Simulation summary

r²SCAN+D3(BJ)-ATM gives OSc6 [P-31m, trigonal] an electronic DOS in a window of about ±0.2 eV centered on the Fermi energy of 1.419 states/eV per atom.